Computed values

DFT-r2SCAN gives an N dangling bond (backed by two Si) near the interface of SiO2 on Si3N4 (model 2) (1.2 angstroms inside the Si<sub>3</sub>N<sub>4</sub> (amorphous) from interface 2) (remark: one site in one model; the same calculation in HSE06 missed its lab check) a 0/-1 trap level above the valence band edge of amorphous Si<sub>3</sub>N<sub>4</sub> of 1.01 eV.
rev-vdW-DF2 predicts that splitting of Al(C₂H₅)Cl₂* into AlCl₂* + C₂H₅* on the mixed aluminum/nickel-terminated NiAl(110) surface (remark: this method missed its lab check) has an activation energy (E<sub>a</sub>) relative to the adsorbed reactant state of 0.69 eV and an apparent activation energy relative to the gas-phase reactant of -0.95 eV.
RPBE gives an interstitial O atom (O<sub>i</sub>) in tetragonal LaSi<sub>2</sub> [I4<sub>1</sub>/amd] (remark: not checked against measurements) a formation energy relative to the most stable O site in the extreme La-rich limit, where a native defect has zero formation energy of 0.13 eV, a formation energy relative to the most stable O site in the extreme Si-rich limit, where a native defect has zero formation energy of 0.00 eV and a defect formation energy relative to the lowest-energy O site, with chemical potentials halfway between their extremes of 0.00 eV.
ωB97X-D3(BJ) gives gaseous Ru(CO)3(PH3)⁺ (doublet, cation of: tricarbonyl(phosphine)ruthenium) a net Hirshfeld charge on the Ru atom of 0.33 e, a net Hirshfeld charge of each carbonyl (CO) ligand of 0.10 e, a total Hirshfeld charge q of the PH3 moiety of 0.36 e, a Ru Hirshfeld spin population of 0.97, a ρ<sub>spin</sub> per CO ligand (Hirshfeld) of 0.01 and a Hirshfeld spin population of the coordinated phosphine of 0.01.